formula, symmetry, case, functional, remark, unpaired electrons (charge +3), unpaired electrons (charge +2), unpaired electrons (charge +1), unpaired electrons (charge 0), unpaired electrons (charge -1), unpaired electrons (charge -2)
Sc₂Ni₂O₇, Fd3̄m, V_Sc, r²SCAN with HSE06 band edges, further charges may be stable, 6, 5, 4, 3, 2, 1